Within r2SCAN+U, MgNi(TeO<sub>3</sub>)<sub>2</sub> (C2/c) is found to have a nearest neighbours (Te–O) of 1.87 Å, a nearest neighbours (Mg–O) of 2.02 Å and a nearest neighbours (Ni–O) of 2.08 Å.
SrIr<sub>4</sub>In<sub>2</sub>Ge<sub>4</sub> (I-42m) was studied in DFT-r2SCAN, where its shear modulus equals 84.3 GPa, its Young's modulus equals 212 GPa, its Poisson ratio equals 0.26, its density equals 10.8 g/cm³, its hydrostatic bulk modulus equals 145 GPa and its universal anisotropy index equals 0.23.